Simulation summary

| crystal | symmetry | system | functional | remark | result |
|---|---|---|---|---|---|
| (001) Cu2ZnSiSe2S2 surface | C2 | terminated by half a layer of Zn over Se, from the bulk band edges | HSE06 | - | ionization potential (IP) 5.77 eV |
| (110) chalcopyrite BeSiN2 surface | I-42d | terminated by BeSiN2 over BeSiN2, from the bulk band edges | HSE06 | - | ionization potential (IP) 7.67 eV |
| HoCuS2 | Pnma | F on S's site, site 4c at 0.3 0.25 0.26 | HSE06 | 4f levels left out | (+/-) transition level above the valence band 2.35 eV; (+/-) transition level below the conduction band 0.28 eV |
| Zr0.75Ti0.25O2 | P21/c | random alloy | r²SCAN | - | average nearest-neighbor distance d(Zr–O) 2.15 Å; average nearest-neighbor distance d(Ti–O) 2.09 Å |
| (112) CaFe2(P2O7)2 surface | P-1 | terminated by O over O and O | r²SCAN+U | - | sphere-integrated magnetisation of the outermost iron atoms 3.86 Bohr magnetons |
| (001) C11b Zr2Pd surface | - | terminated by half a layer of Pd over Zr | r²SCAN | - | surface energy σ 1.67 J m-2 |
| Ga2TiO5 | Cmcm | (100) surface, ending in Ga2TiO5 over Ga2TiO5, from the bulk band edges | HSE06 | - | ionization potential (IP) 7.67 eV |
| LaGaO3 | Pm-3m | (221) surface, ending in half a plane of GaO2 over LaO, from the bulk band edges | r²SCAN | - | ionization potential (IP) 5.74 eV |